First-principles data

DFT (LDA) gives VZrCN [P4/mmm] (remark: doubtful) a density of states N(E) averaged over approximately E_F ± 0.2 eV of 0.623 states/eV per atom and a Fermi-surface average of v_F of 4.366 10⁵ m/s.